Computed values

formula	space group	method	superconducting temperature at other mu star (0.10) [K]	superconducting temperature at other mu star (0.16) [K]
Zr₅Ge₃N	No. 193	DFT (r2SCAN)	0.78	0.11
Ni₇Ca₂P₄	No. 31	DFT (PBEsol)	0.16	0.00
Ca2PtGe3	P6/mmm	DFT (r2SCAN)	0.00	0.00
Ti4BN2	Cmcm	DFT (r2SCAN)	0.25	0.00